DFT results

| compound | space group | case | theory | remark | ¹⁷O NQCC [MHz] | integrated spin magnetization in the atom's Voronoi volume [electrons] |
|---|---|---|---|---|---|---|
| InGaZnO₄ | P2/m, no. 10 | zinc–oxygen divacancy (v_Zn–v_O), Ga and Zn ordered in rows, charge +1, spin 1/2, on the O site with 2 Ga and 2 Zn at a mean 1.99 Å, about C1 symmetry, nucleus: O with 3 In at 2.21 to 2.22 Å, with the most spin | r2SCAN on HSE06 geometries | - | -9.20 | 0.620 |
| monoclinic HfO2 | P21/c | La on Hf's site, charge +2, spin 3/2, about C1 symmetry, nucleus: O with 3 Hf at 2.13 to 2.28 Å and 1 O at 2.37 Å, with the most spin | r2SCAN on HSE06 geometries | a lower, rearranged state exists | -11.7 | 0.681 |
| alpha-quartz SiO₂ | - | interstitial silver atom (Agᵢ), charge +2, spin 1/2, about C2 symmetry, nucleus: O with 2 Si at 1.69 Å and 1 Ag at 2.06 Å, 2.06 Å from the atom with the most spin, mean of 2 alike | r2SCAN on HSE06 geometries | - | 5.99 | 0.128 |
| alpha-Al2O3 | R-3c | N on O's site next to N on O's site, charge +2, spin 1, about C1 symmetry, nucleus: O with 4 Al at 1.85 to 2.01 Å, 3.24 Å from the atom with the most spin | r2SCAN on HSE06 geometries | - | 2.13 | 0.031 |